First-principles data

We ran DFT-r2SCAN on CsLiTaNbO₆ (No. 160) and found that its mh* (harmonic average over directions) is 1.753 m_0.

When CaMnZn (No. 129) is calculated with DFT-PBEsol, the magnetic moment is 0.99 μB per atom.

We ran DFT (LDA) on ScGe2SbTe5 (P3m1) (remark: doubtful: it includes the strain energy of another functional's geometry) and found that its formation enthalpy is -0.39 eV/atom.

We ran DFT-PBEsol on In₂Ga (No. 189) and found that its formation enthalpy is 0.03 eV/atom.